Calculated properties

When a random alloy of YxCa1−xPtGe2 (x = 0.75) (space group Immm) is calculated with DFT-r2SCAN, the volume per atom is 19.4 Å³ per atom. We ran DFT-r2SCAN on a (11-20) slab of 10H-SiC (space group P3m1) (SiC-terminated, with SiC beneath) and found that its outward relaxation of surface Si atoms relative to the slab center is -0.23 Å and its outward relaxation of surface C atoms relative to the slab center is -0.02 Å. When the (001) surface of BaW2TeO9 (space group P21) (ending in Ba over O, from the bulk band edges) is calculated with DFT-r2SCAN, the valence band maximum below the vacuum level is 5.87 eV. We ran DFT-r2SCAN on a (011) slab of orthorhombic ordered TiGe0.25Si1.75 (space group I212121) (terminated by half a layer of TiGeSi, with TiSi2 beneath) and found that its work function φ is 4.21 eV. When the (001) surface of SrRh2B2 (space group Fddd) (ending in Rh over SrB2) is calculated with DFT-r2SCAN, the outward relaxation of surface Rh atoms relative to the slab center is -0.27 Å. We ran DFT-r2SCAN on C and N on each other's sites in orthorhombic Zr3CN2 (space group Immm) (charge: 0) and found that its total energy change on exchanging the positions of two nearby atoms is 0.07 eV. When substitutional Si on the P site (Si_P) in rhombohedral K4BeP2 (space group R-3m) is calculated with DD-RSH-CAM, the transition level ε(+1/0) measured from the VBM is 0.93 eV, the transition level ε(+1/0) measured down from the CBM is 1.74 eV, the transition level ε(0/−1) measured from the VBM is 2.02 eV and the transition level ε(0/−1) measured down from the CBM is 0.64 eV. When substitutional F on the Te site (F_Te) in ZnTe (in the growth limit that most favours this defect) is calculated with r2SCAN+rVV10 with HSE06 band edges, the defect formation energy with EF halfway between the VBM and CBM is 1.96 eV. When a (100) slab of monoclinic Pd(SO4)2 (space group C2/m) (O-terminated, with S, O and 2 O beneath, from the bulk band edges) is calculated with r2SCAN+rVV10, the valence band maximum below the vacuum level is 9.27 eV. When N on Te's site in Li8N2Te (space group I41md) is calculated with r2SCAN with HSE06 band edges, the transition level ε(+1/0) measured from the VBM is 0.50 eV, the transition level ε(+1/0) measured down from the CBM is 2.89 eV, the transition level ε(0/−1) measured from the VBM is 0.79 eV and the transition level ε(0/−1) measured down from the CBM is 2.60 eV. When substitutional F on the S site (F_S) in orthorhombic AuAsS (space group Pca21) is calculated with DFT-HSE06, the transition level ε(+1/0) measured from the VBM is 0.43 eV, the transition level ε(+1/0) measured down from the CBM is 0.41 eV, the transition level ε(0/−1) measured from the VBM is 0.51 eV and the transition level ε(0/−1) measured down from the CBM is 0.33 eV. We ran r2SCAN with HSE06 band edges on an Ag-on-Mg antisite defect (Ag_Mg) in trigonal AgMgGaF6 (space group P-31c) (remark: further charges may be stable) and found that its unpaired-spin count for q = 0 is 1, its unpaired-spin count for q = -1 is 0.00 and its unpaired-spin count for q = -3 is 0.00. When substitutional Al on the Ge site (Al_Ge) in cubic Hf3GeO8 (space group P-43m) is calculated with DD-RSH-CAM, the transition level ε(+1/−1) measured from the VBM is 1.87 eV and the transition level ε(+1/−1) measured down from the CBM is 5.33 eV. We ran DFT-r2SCAN on a (11-20) slab of hexagonal Sc3PdPt2In3 (space group P-62m) (In-terminated, with 2 Sc beneath) and found that its work function φ is 3.69 eV. We ran DFT-r2SCAN on scheelite CaWO4 and found that its calculated band gap is 4.60 eV. We ran r2SCAN+rVV10 with HSE06 band edges on N on Se's site in Ba2TeSe2 (space group I4/mmm) and found that its 0–0 transition energy for electron capture starting from charge state 0 is 1.27 eV, its Franck-Condon shift dFC for capture of an electron by a center of charge 0 is 0.46 eV, its mean phonon energy ħω for electron capture at q = 0 is 28 meV, its lower-bound Huang-Rhys factor for capture of an electron by the defect with charge 0 is 16.4, its classical energy barrier to non-radiative electron capture by the defect in charge state 0 is 0.35 eV and its peak emission energy Eem for electron capture at charge 0 (if radiative) is 0.81 eV. When a (01-12) slab of rhombohedral Sc2N (space group R-3m) (Sc-terminated, with Sc and 2 N beneath) is calculated with DFT-r2SCAN, the directionally averaged tensile surface stress is 1.2 N/m. We ran DFT-r2SCAN on a (111) slab of rock-salt CrN (space group Fm-3m) (terminated by half a layer of N, with Cr beneath) and found that its atom-projected moment m of the Cr atoms closest to the surface is 1.99 μB. When a (110) slab of cubic V6MnGa (space group Pm-3) (terminated by 2 V, with MnGa beneath and, on the other side, terminated by 2 V, with 2 V and MnGa beneath) is calculated with DFT-r2SCAN, the average surface formation energy is 2.76 J/m^2 and the tensile surface stress averaged over both faces and all in-plane directions is 0.2 N/m. We ran DFT-HSE06 on a random alloy of GdGaxSc1−xO3 (x = 0.5) (space group Pnma) and found that its calculated band gap is 6.16 eV. When substitutional Mo on the Ta site (Mo_Ta) in monoclinic Ta2O5 (space group Cm) (Wyck. 2a, frac. coords. 0.48 0 0.45) is calculated with DFT-HSE06, the transition level ε(+1/0) measured from the VBM is 2.88 eV, the transition level ε(+1/0) measured down from the CBM is 1.76 eV, the transition level ε(−2/−3) measured from the VBM is 4.08 eV and the transition level ε(−2/−3) measured down from the CBM is 0.56 eV. We ran DFT-r2SCAN on a neutral O vacancy (V_O) in anti-ThCr2Si2-type Gd2BiO2 (in the oxygen-rich limit) and found that its energy of formation with atoms fixed at their unrelaxed positions is 6.43 eV and its variation of the total magnetic moment is 0.0 μB. We ran DFT-r2SCAN on a (111) slab of orthorhombic LiSCN (space group Pnma) (S-terminated, with Li (out of LiS) and C beneath, from the bulk band edges) and found that its valence band maximum below the vacuum level is 6.13 eV. We ran DFT-HSE06 on Cl on O's site in orthorhombic SrSnO3 (space group Pnma) (site 4c at 0.49 0.25 0.57) (remark: further charges may be stable) and found that its transition level ε(+1/0) measured from the VBM is 3.51 eV and its transition level ε(+1/0) measured down from the CBM is 0.02 eV.